| Formula | Space group | Case | Theory | Result |
|---|---|---|---|---|
| MnFeCo6 | P4/mmm | -1.6% biaxial strain in the (110) plane | MEAM (force field) | strain energy per atom 6.216 meV atom⁻¹; average in-plane stress (tensile positive) -5.585 GPa |
| yttrium oxyorthogermanate | C2/c, monoclinic | biaxially strained by +0.8% in the (001) plane | PET-OMAD-S (machine-learned potential) | strain energy per atom 1.122 meV atom⁻¹; average in-plane stress (tensile positive) 1.571 GPa |
| cubic STO | Pm-3m, cubic | -1.5% [001] uniaxial strain | rigid-ion Morse (force field) | strain energy per atom 1.533 meV atom⁻¹; uniaxial stress (tension positive) -2.757 GPa |
| tungsten ditelluride | - | isolated sheet, uniaxially strained in-plane by +3%, normal to a shortest lattice vector | PET-OMat-S (machine-learned potential) | strain energy per atom 10.22 meV atom⁻¹; σ2D (uniaxial, tensile positive) 2.951 N/m |
| SnSSe | Cc, monoclinic | under uniaxial strain of +1.6% in the [010] direction, other dimensions fixed | DFT-r2SCAN | strain energy per atom 0.377 meV atom⁻¹; uniaxial stress (tension positive) 0.309 GPa |
| rock-salt CaS | Fm-3m | +2.4% biaxial strain in the (111) plane | DFT-PBE | strain energy per atom 8.992 meV atom⁻¹; average in-plane stress (tensile positive) 2.514 GPa |
| ordered W0.625Mo0.375 | P2, monoclinic | +3.38% shear deformation between [001] and [010] | SevenNet-0 (machine-learned potential) | strain energy per atom 1.168 meV atom⁻¹; shear stress 0.717 GPa |
| WS2 | - | sheet, +4.5% uniaxial strain along a shortest lattice vector, other dimensions held | WC | strain energy per atom 24.27 meV atom⁻¹; σ2D (uniaxial, tensile positive) 5.787 N/m |
| ordered CsTa0.5Nb0.5O3 | Pmm2, orthorhombic | biaxially strained by -3.6% in the (001) plane | WC | strain energy per atom 26.56 meV atom⁻¹; average in-plane stress (tensile positive) -6.831 GPa |
| MgGeN2 | R-3m | +1% biaxial strain in the (0001) plane | vdW-DF-C09 | strain energy per atom 3.207 meV atom⁻¹; average in-plane stress (tensile positive) 5.122 GPa |
| Cd3Hg3Zn2Se8 | Cmm2 | +2.4% biaxial strain in the (001) plane | Stillinger-Weber (force field) | strain energy per atom 7.627 meV atom⁻¹; average in-plane stress (tensile positive) 1.884 GPa |
| BaPI | Cc, monoclinic | biaxially strained by -1.2% in the (100) plane | DFT-PBEsol | strain energy per atom 0.487 meV atom⁻¹; average in-plane stress (tensile positive) -0.179 GPa |
| In3GaAl2Sb6 | Cm | +2.4% uniaxial strain along [100] | DFT-PBEsol | strain energy per atom 3.993 meV atom⁻¹; uniaxial stress (tension positive) 1.684 GPa |
| WMo2 | Fmmm | +1.2% shear strain between [100] and [001] | EAM (force field) | strain energy per atom 0.892 meV atom⁻¹; shear stress 1.514 GPa |
| Sb2STe2 | P3m1, trigonal | biaxially strained by -2.4% in the (0001) plane | PBE+D3(BJ) | strain energy per atom 8.951 meV atom⁻¹; average in-plane stress (tensile positive) -2.086 GPa |
| BN | F-43m | -3% uniaxial strain along [111] | DFT (LDA) | strain energy per atom 17.39 meV atom⁻¹; uniaxial stress (tension positive) -33.03 GPa |
| Mg2ZnO3 | P-3m1 | -3.6% uniaxial strain along [0001] | BLYP | strain energy per atom 11.87 meV atom⁻¹; uniaxial stress (tension positive) -9.931 GPa |
| SnSi4Ge5 | I-4m2 | +1% uniaxial strain along [110] | DFT-PBEsol | strain energy per atom 0.648 meV atom⁻¹; uniaxial stress (tension positive) 0.977 GPa |
| ordered Ge0.375Si0.625 | Amm2, orthorhombic | -2.4% [010] uniaxial strain | DFT-r2SCAN | strain energy per atom 6.368 meV atom⁻¹; uniaxial stress (tension positive) -4.085 GPa |
| Mg3Pb5S7Se | R3m | -0.8% biaxial strain in the (0001) plane | PET-MAD-S 1.6 (machine-learned potential) | strain energy per atom 0.954 meV atom⁻¹; average in-plane stress (tensile positive) -0.808 GPa |
| Si | I-43m | +1.2% uniaxial strain along [001] | DFT (LDA) | strain energy per atom 1.222 meV atom⁻¹; uniaxial stress (tension positive) 1.525 GPa |
| Ni3Sn3Sb | Cm, monoclinic | biaxially strained by +0.5% in the (100) plane | PET-OMat-S (machine-learned potential) | strain energy per atom 0.510 meV atom⁻¹; average in-plane stress (tensile positive) 0.830 GPa |
| AlW3Mo4 | P2, monoclinic | +3.6% shear deformation between [010] and [100] | EAM (force field) | strain energy per atom 6.555 meV atom⁻¹; shear stress 3.618 GPa |
| TaTi3Si2Ge2 | Pmmm | -4.5% biaxial strain in the (100) plane | DFT-PBE | strain energy per atom 41.08 meV atom⁻¹; average in-plane stress (tensile positive) -9.113 GPa |
| ordered AlP0.5As0.5 | P3m1, trigonal | biaxially strained by +1.2% in the (0001) plane | DFT-PBE | strain energy per atom 3.242 meV atom⁻¹; average in-plane stress (tensile positive) 1.961 GPa |
| ordered BiBr1.5I1.5 | - | isolated sheet, uniaxially strained in-plane by +2.4%, normal to a shortest lattice vector | PET-OMat-S (machine-learned potential) | strain energy per atom 1.058 meV atom⁻¹; σ2D (uniaxial, tensile positive) 0.221 N/m |
| RuIr | P-6m2 | -1.2% biaxial strain in the (0001) plane | CHGNet 0.3.0 (machine-learned potential) | strain energy per atom 4.192 meV atom⁻¹; average in-plane stress (tensile positive) -4.115 GPa |
| SnSi11 | Cm | +1.5% biaxial strain in the (001) plane | DFT-PBEsol | strain energy per atom 4.679 meV atom⁻¹; average in-plane stress (tensile positive) 2.336 GPa |
| GeSi3 | Imm2 | +1% biaxial strain in the (010) plane | DFT-PBEsol | strain energy per atom 2.684 meV atom⁻¹; average in-plane stress (tensile positive) 2.062 GPa |
| Ga3PAs2 | Imm2, orthorhombic | +3.38% shear deformation between [010] and [100] | DFT-PBEsol | strain energy per atom 2.512 meV atom⁻¹; shear stress 1.099 GPa |
| ScSi2TaO8 | I-4m2, tetragonal | biaxially strained by +0.75% in the (110) plane | MACE-MPA-0 (machine-learned potential) | strain energy per atom 1.262 meV atom⁻¹; average in-plane stress (tensile positive) 2.485 GPa |
| HfWO5 | Pmn21, orthorhombic | biaxially strained by -1% in the (010) plane | PET-MAD-S 1.6 (machine-learned potential) | strain energy per atom 3.081 meV atom⁻¹; average in-plane stress (tensile positive) -3.623 GPa |